Computed values

We ran DFT (PBE) on SrIn2Al2 [Imm2] and found that its lattice parameter a is 4.635 Å, its b lattice parameter is 4.796 Å, its unit cell dimension c is 11.70 Å, its volumetric mass density is 4.739 g/cm^3 and its mean distance to the closest neighbouring atom is 2.905 Å.